| formula | system | method | remark | infrared intensity per cell for polarization perpendicular to the surface [km/mol] |
|---|---|---|---|---|
| (101) surface of α-cristobalite SiO2 with 4.9 Q³ silanols/nm² | band of the Ru-O stretch of O bonded to C and Ru (mixed with the skeletal bend at Ru bonded to four O; one mode per cell) at the reacting site after the step O-Ru(C5H5)* + HCOOH → O-Ru(O2CH)* + CpH (earlier: RuCp2 binds at O-H and loses Cp as CpH), 1.6 nm² cell | DFT-PBEsol | not checked against measurements; the product may have lower forms; less sure, as it couples to atoms that were held | 11 |